| Crystal | Space group | System | Theory | Remark | Result |
|---|---|---|---|---|---|
| cubic gallium monoarsenide | - | Se-on-As substitution adjacent to H at an interstitial site, charge 0, atom: Se with 3 Ga at 2.49 Å, part of the defect | DFT-r2SCAN | - | net Bader charge on Se in the ground state -0.71 e |
| P4mm PbZr<sub>0.5</sub>Ti<sub>0.5</sub>O<sub>3</sub>(001) ferroelectric capacitor with SrO-terminated SrVO<sub>3</sub>(001) top and bottom electrodes in short circuit | - | 17 cation planes thick, ending in (Zr,Ti)O2, ordered alloy, cubic perovskite SrVO3 strained to fit the film, abrupt single-domain model | PBEsol on r²SCAN+rVV10 geometries | not checked against measurements; sensitive to spin; carriers spilled into the film in r2SCAN+rVV10, so barriers and fields reflect a pinned band edge, not the interface | E<sub>⊥</sub> in the film (normal to the film plane, negative if opposing P) -5.0 MV/cm |
| zinc cluster containing 4 atoms, supported on copper(100) | - | unreacted with the surface | DFT-PBEsol | the same calculation in r2SCAN+rVV10 missed its lab check; a larger cell may hold a lower, longer shape | relative energy of the upright or heaped isomer with respect to the flat-lying isomer 1.13 eV |
| HfF4(-111) | - | reaction Hf* + 4 F* + 3 H(Me2amd)(g) → Hf vacancy + HfF(Me2amd)3(g) + 3 HF(g) (Me2amd = N,N'-dimethylacetamidinate) at a top Hf atom (originally bonded to 6 F), 1.78 nm² cell | RPBE//r²SCAN+rVV10 | r2SCAN+rVV10 missed its lab check on which materials etch | overall reaction energy per atom removed 3.55 eV |
| HfF<sub>4</sub>(-111) | - | reaction Hf* + F* + Hhfac(g) → Hf(hfac)* + HF(g) at a top Hf atom (originally bonded to 6 F), 1.78 nm² cell | RPBE//r²SCAN+rVV10 | not checked against measurements | ligand-uptake reaction energy 0.65 eV |
| a-In-Zn-O (cation ratio In:Zn = 5:1) | - | Zn atom (bonded to 4 O; 3.48 Å from the defect) at an O vacancy holding one H (charge +1; as H on metal; the missing O was bonded to 3 In and 1 Zn; nearest metals In at 1.8 Å, In at 2.0 Å, Zn at 2.2 Å, In at 2.4 Å and In at 3.4 Å) | DFT-r2SCAN | such values missed their lab check; a learned potential made the glass; includes a lasting rearrangement of the glass | QCC C_Q for Zn-67 -23.5 MHz; electric-field-gradient (EFG) asymmetry η 0.46 |
| gas-phase oxidative addition Pt(CH3)2(cod) + SiH2Cl2 → Pt(SiH2Cl)(CH3)2(cod)Cl | - | cod: 1,5-cyclooctadiene | ωB97M-V//ωB97X-D3(BJ) | this method missed its lab check on activation energies; part of the path wasn't followed, so the barrier may be higher | relative enthalpy ΔH of the singlet TS at 298 K (separated reactants as zero) 88.3 kJ/mol |
| α-quartz SiO2 | P3221 | Al on Si's site next to interstitial Li, in its lowest form at each charge | DFT-HSE06 | the supercell may bias an open shell's anisotropy; not checked against measurements | biaxial strain coefficient of the formation energy ((001) plane, tensile strain positive) in charge state +1, Fermi energy at the valence-band maximum -68 meV/%; minimum ∂E<sub>form</sub>/∂ε over orientations, uniaxial tension along [100] with lateral relaxation, charge state +1, Fermi level at E<sub>v</sub> -45 meV/%; strain coefficient of the formation energy (tension positive) for uniaxial loading along [100] with free lateral relaxation, most positive over orientations, charge +1, Fermi level at E<sub>V</sub> -12 meV/% |